DFT results

With rev-vdW-DF2//r²SCAN+rVV10, we obtain for the reaction MoOCl4 → MoOCl3* + Cl* at a full inhibitor layer of butanethiol (bound by BuSH → C4H9S* + ½ H2; 6.1 per nm²), less one molecule per cell, on clean tungsten (110) surface (1.48 nm² periodic slab model) (remark: not checked against measurements; from a constrained structure, not a true saddle; other bonds change too; the inhibitors move aside, over an unknown barrier; the reference layer relaxed to a lower form) a saddle-point energy relative to the isolated reactants of -3.33 eV and a barrier height measured from the adsorbed state of 0.08 eV.
With optB88-vdW//r²SCAN+rVV10, we obtain for the reaction SiH3(NSi2H6) → SiH2(NSi2H6)* + H* at a full inhibitor layer of butanethiol (bound by BuSH → C4H9S* + ½ H2; 6.1 per nm²) on clean copper (111) surface (1.48 nm² periodic slab model) (remark: not checked against measurements; a surface atom is drawn up, over an unknown barrier; from a constrained structure, not a true saddle) a saddle-point energy relative to the isolated reactants of 2.49 eV, a barrier height measured from the adsorbed state of 2.98 eV and an E_TS(inhibited) − E_TS(uninhibited), each at its best site of 2.71 eV.
Calculations on the reaction O-[C3H9Si]* + GaMe3 → O-GaMe2* + [C3H9Si]Me (GaMe3 = trimethylgallium) at a full inhibitor layer of (dimethylamino)trimethylsilane (bound by SiMe3(NMe2) + H* → SiC3H9* + C2H7N; 2.5 per nm²) on amorphous HfO2 with 6.7 OH per 100 Å² of surface (1.19 nm² periodic slab model) with HSE06-D3(BJ)//r²SCAN+rVV10 (remark: not checked against measurements; one patch of a glass that a learned potential made) yield a saddle-point energy relative to the isolated reactants of 1.73 eV, a barrier height measured from the adsorbed state of 2.60 eV, a reaction energy from the separated reactants to the adsorbed products of -0.38 eV and a ΔE_rxn (separated reactants → separated products) of 0.23 eV.
Calculations on the reaction C4H10O3P* + H2O → BuPO3H2 + OH* at a full inhibitor layer of butylphosphonic acid (bound by BuPO3H2 → PC4H10O3* + ½ H2; 5.6 per nm²) on bare TiN(100) surface (1.78 nm² periodic slab model) with optB88-vdW//r²SCAN+rVV10 (remark: r2SCAN+rVV10 missed its lab check on layers' densities and losses; a higher saddle may lie on the way) yield a saddle-point energy relative to the isolated reactants of 1.61 eV.